Simulation summary

According to HISS, a Si dangling bond (backed by three O) near the interface of SiO2 on Si(111) (model 2) (1.2 Å into the amorphous SiO2 from interface 1, Fermi level at the VBM of Si, against H2 molecules) (remark: one site in one model; not checked against measurements) has a defect formation energy with the hydrogen-passivated site as the starting structure, charge +1 of 1.60 eV and a defect formation energy with the hydrogen-passivated site as the starting structure, charge 0 of 2.03 eV.